Simulation summary

Calculations on a (11-20) slab of ordered Ga₀.₆Al₀.₄P₀.₆Sb₀.₄ (R3m) (t_film = 8.1 Å) with HSE06 (remark: doubtful: it includes the strain energy of another functional's geometry) yield a surface energy of 0.6 J/m².
Calculations on a (11-20) slab of CaLaPd₄Ga₂ (P-6m2) (t_film = 4.4 Å) with PET-OMAD-S (machine-learned potential) yield a surface energy of 1.0 J/m².
With HSE06, we obtain for the (10-11) surface of Co3Al4 (R-3m) (3.4 Å film) (remark: doubtful: it includes the strain energy of another functional's geometry) a surface energy of 1.6 J/m².
With r2SCAN+SOC, we obtain for a (110) slab of TiTa₂Ru₄Al (P4/mmm) (t_film = 4.4 Å) (remark: doubtful: it includes the strain energy of another functional's geometry) a surface energy of 2.5 J/m².
With LDA, we obtain for the (010) surface of CdZn3S4 (Cm) (5.8 Å film) (remark: doubtful: it includes the strain energy of another functional's geometry) a surface energy of 0.6 J/m².
Calculations on a (010) slab of TiV₂C₂ (Immm) (t_film = 6.0 Å) with r²SCAN yield a surface energy of 2.3 J/m².
Calculations on a (100) slab of Cs₂PdS₂ (Cmc2₁) (t_film = 7.4 Å) with PET-OMAD-S (machine-learned potential) yield a surface energy of 0.6 J/m².
With HISS, we obtain for the (11-20) surface of PtNi2Cu3 (P3m1) (3.9 Å film) (remark: doubtful: it includes the strain energy of another functional's geometry) a surface energy of 1.5 J/m².
Calculations on the (110) surface of Mg4AgGa5 (P4/mmm) (8.5 Å film) with r²SCAN yield a surface energy of 0.7 J/m².
With r2SCAN+SOC, we obtain for a (100) slab of Pt₅Cu₂Ga (Pbam) (t_film = 10.7 Å) (remark: doubtful: it includes the strain energy of another functional's geometry) a surface energy of 2.0 J/m².
Calculations on a (110) slab of ordered Ba₀.₅Ca₀.₅Au (P4/mmm) (t_film = 5.3 Å) with r²SCAN yield a surface energy of 0.5 J/m².
With GGA-PBEsol, we obtain for a (111) slab of Mg₂Rh₆C (Fm-3m) (t_film = 4.5 Å) a surface energy of 2.2 J/m².
With LDA, we obtain for a (110) slab of LiBaGaP₂ (C2/m) (t_film = 7.6 Å) (remark: doubtful: it includes the strain energy of another functional's geometry) a surface energy of 1.0 J/m².
Calculations on a (100) slab of schreibersite (Fe₂NiP) (t_film = 8.9 Å) with GGA-PBEsol yield a surface energy of 2.5 J/m².
With PET-OMat-S (machine-learned potential), we obtain for a (101) slab of Ti₆CSb₂ (Fm-3m) (t_film = 19.1 Å) a surface energy of 1.3 J/m².
With MACE-MPA-0+D3(BJ) (machine-learned potential), we obtain for a (11-20) slab of YAgSe₂ (P-3m1) (t_film = 12.1 Å) a surface energy of 0.9 J/m².
Calculations on a (11-20) slab of TiMo₂RuN₄ (P-3m1) (t_film = 4.3 Å) with PET-MAD-S 1.6 (machine-learned potential) yield a surface energy of 2.5 J/m².
With HSE03, we obtain for a (110) slab of Ti₅Se₄ (I4/m) (t_film = 20.3 Å) (remark: doubtful: it includes the strain energy of another functional's geometry) a surface energy of 0.5 J/m².
With MACE-MPA-0 (machine-learned potential), we obtain for a (010) slab of PdAuBi₄ (P2₁/c) (t_film = 10.2 Å) a surface energy of 0.3 J/m².
With r²SCAN, we obtain for a (10-10) slab of Zr₆RuIn (R-3) (t_film = 11.7 Å) a surface energy of 1.8 J/m².
Calculations on a (110) slab of AuCuSn₃ (P-1) (t_film = 7.6 Å) with PET-OMat-S (machine-learned potential) yield a surface energy of 0.5 J/m².
Calculations on the (110) surface of Sc2FePt (P4/mmm) (6.7 Å film) with GGA-PBEsol yield a surface energy of 1.9 J/m².
Calculations on the (010) surface of Ba6IrO2 (C2/m) (6.5 Å film) with HSE06 (remark: doubtful: it includes the strain energy of another functional's geometry) yield a surface energy of 0.3 J/m².
With r²SCAN, we obtain for the (001) surface of Ca2RhN2 (I4/mmm) (18.4 Å film) a surface energy of 0.9 J/m².